Computed values

* FeSnNi₆ in P4/mmm: r2SCAN ΔEf -0.12 eV/atom
* V₆Cr₅Zn in Immm: HSE06 (remark: doubtful: it includes the strain energy of another functional's geometry) ΔEf 0.36 eV/atom